Simulation summary

Crystal; Case; Method; Remark; Result
amorphous SiO2 with 4.1 OH per nm²; "reaction [C6H4N3]* + HfCl4 → Cl* + [C6H4N3]HfCl3 at a full inhibitor layer of benzotriazole (bound by benzotriazole + OH* → C6H4N3* + H2O; 2.1 per nm²), less one molecule per cell,, 1.45 nm² cell"; r²SCAN+rVV10; "not checked against measurements; one patch of a glass that a learned potential made; the reference layer relaxed to a lower form; the slab has a lower form"; "reaction energy to the adsorbed products, relative to the separated reactants -0.19 eV; overall reaction energy, separated reactants to separated products 0.69 eV"
CH3CCC(CH3)O* → CH3C(O)CCCH2* + H* step on ruthenium/silicon-terminated CsCl-type RuSi(110); -; RPBE//rev-vdW-DF2; not checked against measurements; reaction energy at infinite separation of the adsorbed species 0.58 eV
Ru(CH2CHCHCH2)(CO)3(ads) → Ru(CH2CHCHCH2)(CO)2(ads) + CO(ads) on Ru(0001); -; r²SCAN+rVV10//rev-vdW-DF2; this method puts whole depositions too far uphill; reaction energy at infinite separation of the adsorbed species 0.19 eV
the reaction MoF2* → MoF* + F* on Mo(110) precovered with 10.7 C per nm²; 1.12 nm² cell; r²SCAN+rVV10//rev-vdW-DF2; "this method puts whole depositions too far uphill; the surface itself rearranges; the layer rearranges into a higher form than its reference, and a lower one may exist; the layer rearranges into a lower form than its reference; the layer has a lower arrangement that the search missed; may include a further rebuilding of the surface"; reaction energy at infinite separation of the adsorbed species 0.40 eV